Mg2TaNb2O8 (P-1) by r²SCAN => stiffness coefficient c45 9.5 GPa, stiffness coefficient c46 6.3 GPa, stiffness coefficient c56 4.6 GPa
LaCoPdGe2 (I-4m2) by r²SCAN => stiffness coefficient c11 191 GPa, stiffness coefficient c12 57.4 GPa, stiffness coefficient c13 78.4 GPa, stiffness coefficient c33 164 GPa, stiffness coefficient c44 71.8 GPa, stiffness coefficient c66 55.1 GPa
C20H24N2O14Rb2 (P-1) by r2SCAN+rVV10 => stiffness coefficient c11 38.9 GPa, stiffness coefficient c12 13.2 GPa, stiffness coefficient c13 18.9 GPa, stiffness coefficient c22 22.6 GPa, stiffness coefficient c23 14.8 GPa, stiffness coefficient c33 42.0 GPa
Co3CdN (Pm-3m) by r²SCAN => stiffness coefficient c11 348 GPa, stiffness coefficient c12 126 GPa, stiffness coefficient c44 87.6 GPa